Simulation summary

Q: What does HSE06 give for the point defect Re_Hf in monoclinic HfO2 (net spin 2 μB at charge +1 and 3 μB at charge 0) (remark: a lower electronic state was found; such values missed their lab check)?
A: The relaxation energy (charge +1, from the geometry of charge 0) is 1.46 eV, the Huang Rhys factor (charge +1, from the geometry of charge 0) is 39, the effective phonon energy (charge +1, along the +1/0 configuration coordinate) is 33 meV, the relaxation energy (charge 0, from the geometry of charge +1) is 1.66 eV, the Huang Rhys factor (charge 0, from the geometry of charge +1) is 60 and the effective phonon energy (charge 0, along the +1/0 configuration coordinate) is 24 meV.